Formula, Symmetry, Case, Functional, Remark, Result
monoclinic ZrO2, -, "point defect Pd_Zr, charge -3, spin 1/2, about C1 symmetry, nucleus: Zr with 7 O at 1.96 to 2.31 Å, 3.69 Å from the atom with the most spin", PBEsol on HSE06 geometries, -, local spin population from Voronoi analysis 0.015 electrons
bixbyite In2O3, Ia-3, "point defect Be_In, charge +1, spin 1, on the In site with 6 O at a mean 2.19 Å, about C1 symmetry, nucleus: In with 6 O at 2.14 to 2.32 Å, 2.24 Å from the atom with the most spin", DD-PBE0 on HSE06 geometries, "a lower, rearranged state exists", local spin population from Voronoi analysis -0.005 electrons
ferroelectric orthorhombic HfO2, -, "point defect Lu_Hf, charge +1, spin 1, about C1 symmetry, nucleus: Lu with 7 O at 2.13 to 2.39 Å, part of the defect, 2.35 Å from the atom with the most spin", DD-PBE0 on HSE06 geometries, "a lower, rearranged state exists; the electron may be partly the host's own", local spin population from Voronoi analysis 0.006 electrons
4H-SiC, -, "(Mg_Si + Si_C) complex, 4H polytype, charge +3, spin 1/2, on the quasi-cubic site of C and the quasi-cubic site of Si, about Cs symmetry, nucleus: Si with 3 C at 1.83 to 1.91 Å and 1 Mg at 2.37 Å, with the most spin, mean of 2 alike", r2SCAN on HSE06 geometries, -, local spin population from Voronoi analysis 0.257 electrons
wurtzite AlN, P63mc, "Ca on Al's site next to Y on Al's site, charge +1, spin 1, about Cs symmetry, nucleus: Ca with 5 N at 2.19 to 2.69 Å, part of the defect, 2.21 Å from the atom with the most spin", HSE06 hybrid DFT, -, local spin population from Voronoi analysis 0.099 electrons; s-projected spin magnetization within the atom's PAW sphere 0.016 electrons; integrated p spin density inside the atomic PAW sphere 0.023 electrons; d-orbital spin population in the atom's PAW sphere 0.070 electrons
rutile TiO2, P42/mnm, "Pd on Ti's site, charge +1, spin 1/2, about C1 symmetry, nucleus: Ti with 6 O at 1.82 to 2.19 Å, 2.19 Å from the atom with the most spin", DD-PBE0 on HSE06 geometries, "a lower, rearranged state exists", local spin population from Voronoi analysis -0.016 electrons
diamond cubic Si, Fd-3m, "interstitial Cl, charge 0, spin 1/2, about C2 symmetry, nucleus: Si with 4 Si at 2.33 to 2.36 Å, 5.51 Å from the atom with the most spin, mean of 4 alike", r2SCAN on HSE06 geometries, the cell is far too small for this state; sensitive to the k-mesh, local spin population from Voronoi analysis 0.006 electrons
HfZrO4, Pc, "(F_O + La_Zr) complex, polar orthorhombic phase, Hf and Zr in alternate (001) planes, charge +1, spin 1/2, on the O site with 2 Hf and 1 Zr at a mean 2.11 Å, about C1 symmetry, nucleus: La with 7 O at 2.29 to 2.94 Å and 1 F at 2.47 Å, part of the defect, 2.32 Å from the atom with the most spin", HSE06 hybrid DFT, "a lower, rearranged state exists", local spin population from Voronoi analysis 0.032 electrons; s-projected spin magnetization within the atom's PAW sphere 0.003 electrons; integrated p spin density inside the atomic PAW sphere 0.019 electrons; d-orbital spin population in the atom's PAW sphere 0.008 electrons; f-orbital spin population in the atom's PAW sphere 0.004 electrons
rutile SnO2, P42/mnm, "Cu on Sn's site, charge 0, spin 3/2, about C2v symmetry, nucleus: Sn with 6 O at 2.02 to 2.22 Å, 3.92 Å from the atom with the most spin, mean of 2 alike", PBEsol on HSE06 geometries, the ground state is unsure, local spin population from Voronoi analysis -0.003 electrons
hexagonal La2O3, -, "point defect Ni_La, charge -2, spin 1/2, about C1 symmetry, nucleus: La with 7 O at 2.37 to 2.74 Å and 1 Ni at 3.00 Å, 3.0 Å from the atom with the most spin", DD-PBE0 on HSE06 geometries, -, local spin population from Voronoi analysis -0.007 electrons
alpha-Al2O3, R-3c, "(Cl_O + Zr_Al) complex, charge 0, spin 1, about C1 symmetry, nucleus: O with 3 Al at 1.78 to 1.92 Å and 1 Zr at 2.11 Å, 2.11 Å from the atom with the most spin", r2SCAN on HSE06 geometries, the ground state is unsure, local spin population from Voronoi analysis 0.104 electrons
zircon-type HfSiO4, -, "(F_O + H_i) complex, charge -1, spin 1/2, about C1 symmetry, nucleus: Si with 4 O at 1.62 to 1.63 Å, 2.98 Å from the atom with the most spin", HSE06 hybrid DFT, this charge is never the stable one, local spin population from Voronoi analysis 0.002 electrons; s-projected spin magnetization within the atom's PAW sphere 0.001 electrons; d-orbital spin population in the atom's PAW sphere 0.001 electrons
cubic Y2O3, Ia-3, "(F_O + Hf_Y) complex, charge -2, spin 1, on the Y site with 6 O at a mean 2.28 Å, about C1 symmetry, nucleus: Y with 5 O at 2.26 to 2.34 Å and 1 F at 2.32 Å, 3.69 Å from the atom with the most spin", PBEsol on HSE06 geometries, -, local spin population from Voronoi analysis 0.056 electrons
diamond (C), -, "(O_C + O_C) complex, charge -1, spin 1/2, about Cs symmetry, nucleus: C with 3 C at 1.46 to 1.47 Å, 4.36 Å from the atom with the most spin", r2SCAN on HSE06 geometries, -, local spin population from Voronoi analysis 0.082 electrons
β-Si3N4, P63/m, "Bi on Si's site, charge -2, spin 1/2, about Cs symmetry, nucleus: Bi with 4 N at 2.17 to 2.55 Å, part of the defect and with the most spin", r2SCAN on HSE06 geometries, -, local spin population from Voronoi analysis 0.491 electrons
zinc-blende SiGe, F-43m, "Fe on Si's site, an ordered alloy, charge -2, spin 2, about Td symmetry, nucleus: Ge with 3 Si at 2.38 to 2.39 Å and 1 Fe at 2.43 Å, 2.43 Å from the atom with the most spin, mean of 4 alike", PBEsol on HSE06 geometries, a mean over unlike nuclei or directions, local spin population from Voronoi analysis 0.077 electrons
rutile GeO2, P42/mnm, "Tc on Ge's site, charge 0, spin 3/2, about D2h symmetry, nucleus: Tc with 6 O at 1.97 to 1.98 Å, part of the defect and with the most spin", DD-PBE0 on HSE06 geometries, -, local spin population from Voronoi analysis 2.379 electrons
GaAs, -, "(N_As + Se_As) complex, charge 0, spin 1/2, about Cs symmetry, nucleus: Ga with 1 N at 2.04 Å, 2 As at 2.50 Å and 1 Se at 2.70 Å, with the most spin", PBEsol on HSE06 geometries, this charge is never the stable one; the cell is far too small for this state, local spin population from Voronoi analysis 0.064 electrons
quartz (SiO2), P3_221, "point defect Re_Si, charge 0, spin 1/2, about C2 symmetry, nucleus: Re with 4 O at 1.86 to 1.89 Å, part of the defect and with the most spin", HSE06 hybrid DFT, -, local spin population from Voronoi analysis 0.735 electrons; s-projected spin magnetization within the atom's PAW sphere 0.004 electrons; integrated p spin density inside the atomic PAW sphere 0.003 electrons; d-orbital spin population in the atom's PAW sphere 0.773 electrons
GaP, -, "(O_P + V_Ga) complex, charge -1, spin 1/2, about C1 symmetry, nucleus: P with 4 Ga at 2.36 to 2.41 Å, 3.97 Å from the atom with the most spin", r2SCAN on HSE06 geometries, -, local spin population from Voronoi analysis 0.041 electrons
zinc-blende InP, F-43m, "Ga on P's site, charge 0, spin 1, about C3v symmetry, nucleus: In with 4 P at 2.55 to 2.56 Å, 6.55 Å from the atom with the most spin, mean of 3 alike", HSE06 hybrid DFT, the ground state is unsure, local spin population from Voronoi analysis 0.007 electrons; s-projected spin magnetization within the atom's PAW sphere 0.001 electrons; integrated p spin density inside the atomic PAW sphere 0.006 electrons; d-orbital spin population in the atom's PAW sphere 0.002 electrons